First-principles data

aluminium oxide, Al primary knock-on atom (PKA), structure: corundum, PKA coordination: 6 O, cell: 190 atoms, temperature: 0 K, recoil angle to [000-1]: ~3°, angle from head-on to a bonded neighbor: 61°, impact parameter: 0.2 Å (Al atom 3.8 Å ahead)
functional: r2SCAN molecular dynamics
greatest kinetic energy of any other atom (after a recoil of 4.8 eV): 0.2 eV
greatest kinetic energy of any other atom (after a recoil of 5.76 eV): 0.2 eV
greatest kinetic energy of any other atom (after a recoil of 6.91 eV): 0.4 eV
greatest kinetic energy of any other atom (after a recoil of 8.29 eV): 0.5 eV
greatest kinetic energy of any other atom (after a recoil of 9.95 eV): 0.8 eV
greatest kinetic energy of any other atom (after a recoil of 11.9 eV): 1.3 eV

tungsten(IV) selenide, W primary knock-on atom (PKA), 2H polytype, 6-fold Se-coordinated, 150-atom supercell at 0 K, r2SCAN+rVV10 lattice constants, recoil along [1 -0.71 -0.29 -0.73], 24° from the nearest bond direction, impact parameter 1.0 Å to the Se atom 2.3 Å ahead
functional: r2SCAN molecular dynamics
greatest kinetic energy of any other atom (after a recoil of 6.91 eV): 2.3 eV
greatest kinetic energy of any other atom (after a recoil of 11.9 eV): 4.5 eV
greatest kinetic energy of any other atom (after a recoil of 17.2 eV): 6.9 eV
greatest kinetic energy of any other atom (after a recoil of 20.6 eV): 8.5 eV
greatest kinetic energy of any other atom (after a recoil of 24.8 eV): 10.5 eV
greatest kinetic energy of any other atom (after a recoil of 27.1 eV): 11.5 eV

indium monophosphide [F-43m], In primary knock-on atom (PKA), coordination 4 P, 144-atom box, 0 K, recoil angle ≈3° to [-1-1-1] and 68° to a PKA-to-neighbor bond vector, impact parameter b = 2.2 Å for P 4.4 Å ahead
functional: r2SCAN molecular dynamics
greatest kinetic energy of any other atom (after a recoil of 6.91 eV): 1.3 eV
greatest kinetic energy of any other atom (after a recoil of 8.29 eV): 1.7 eV
greatest kinetic energy of any other atom (after a recoil of 11.9 eV): 0.7 eV

AlF3, recoiling Al atom, α-AlF3 structure, bonded to 6 F, 176-atom cell at 0 K, kicked along [-0.28 1 -0.72 -0.28], 24° from pointing at a bonded neighbour, on a line that passes 0.8 Å from the F atom 1.6 Å ahead
functional: r2SCAN molecular dynamics
greatest kinetic energy of any other atom (after a recoil of 11.9 eV): 4.1 eV
greatest kinetic energy of any other atom (after a recoil of 17.2 eV): 6.0 eV
greatest kinetic energy of any other atom (after a recoil of 20.6 eV): 7.1 eV
greatest kinetic energy of any other atom (after a recoil of 24.8 eV): 8.6 eV
greatest kinetic energy of any other atom (after a recoil of 29.7 eV): 10.0 eV
greatest kinetic energy of any other atom (after a recoil of 35.7 eV): 11.9 eV